Crystal & Symmetry & Case & Theory & Remark & Result \\
\hline
B2 NiAl & Pm$\bar{3}$m, no. 221 & Ni-site Hf & r²SCAN & not checked against measurements & relaxation volume 16.2 Å³; slope of the formation energy with tensile biaxial strain in the (001) plane -129 meV/%; slope of the formation energy with tensile strain under uniaxial stress along [100] -39 meV/% \\
the reaction CH3CH(CH3)N* → CH3C(CH3)N* + H* on Ni(111) & - & - & harmonic transition-state theory on rev-vdW-DF2 & this method missed its lab check on barriers & log10 of the forward rate constant in s⁻¹ (200 °C) 6.7; log10 of the forward rate constant in s⁻¹ (300 °C) 7.8; log10 of the forward rate constant in s⁻¹ (400 °C) 8.7; log10 of the backward rate constant in s⁻¹ (300 °C, per site at unit coverages) 5.5 \\
adsorbate-free Ta(110) surface & - & ordered monolayer of the phosphonic acid C12H27O3P (R-PO(OH)2 → RPO3H* + ½ H2, R = dodecyl), coverage 3.72 molecules nm⁻², 2 per surface cell & rev-vdW-DF2 & not checked against measurements & reaction energy per molecule (from the uncoated surface and the gas, negative if favourable) -3.78 eV; reaction energy per area (from the uncoated surface and the gas, negative if favourable) -14.1 eV/nm²; work function of the uncoated surface 4.97 eV \\
amorphous oxide with a metal composition of In:Ga:Zn = 1:3:6 & - & O atom (neighbours Ga at 1.85 Å (which has 4 O), Zn at 1.97 Å (5 O), Zn at 1.99 Å (4 O), Zn at 2.19 Å (5 O); 2.39 Å from the defect) at interstitial H (charge 0; as H on metal; nearest metals Zn at 1.8 Å, Zn at 2.4 Å, Ga at 2.7 Å, Ga at 2.8 Å and In at 3.3 Å) & HSE06 on r2SCAN geometries & a learned potential made the glass; the structure isn't a minimum in HSE06; this form is never the stable one in HSE06 & isotropic ¹⁷O hyperfine coupling -49.5 MHz; principal ¹⁷O hyperfine value (smallest in size) -31.7 MHz; principal ¹⁷O hyperfine value (middle in size) -31.9 MHz; principal ¹⁷O hyperfine value (largest in size) -84.9 MHz \\